## hexagonal Ni3In2Ge (space group P6/mmm), biaxial ε∥ = -1.6%, (11-20) plane
PET-MAD-S 1.6 (machine-learned potential) results
energy relative to the unstrained cell: 4.848 meV/atom
mean in-plane stress, positive in tension: -3.033 GPa

## Ca2BiBr (space group R-3m)
PBEsol results
volume: 31.6 Å³ per atom